formula; symmetry; system; functional; N2 release energy [eV per molecule]; weight fraction released as N2 in the first step [%]
CrHf4N5; R-3m; species: N2; DFT-r2SCAN; 3.45; 0.80
HfZrN2; R-3m; species: N2; DFT-r2SCAN; 7.51; 3.9